Computed values

| Compound | System | Method | Remark | Result |
|---|---|---|---|---|
| N_O defect near the interface between amorphous HfO2 and the amorphous InGaZn4O7 beneath it | 6.5 Å from interface 2 in a-InGaZn4O7, coordinated by 1 Ga, 1 In and 2 Zn | HISS | one site in one model; the glass itself may hold the carrier; includes a wider rearrangement of the stack; not converged with the cell's size; an unsure charge correction; the same calculation in HSE06 missed its lab check | transition level above valence band of amorphous InGaZn4O7 (+5/-1) 2.44 eV |
| N_O defect near the interface between amorphous Al2O3 and the amorphous InGaZn4O7 beneath it | 2.2 Å into the a-InGaZn4O7 from interface 1 | hybrid DFT (HSE06) | one site in one model; a metastable level; includes a wider rearrangement of the stack; this method missed its lab check | transition level above valence band of amorphous InGaZn4O7 (+3/+2) 1.22 eV |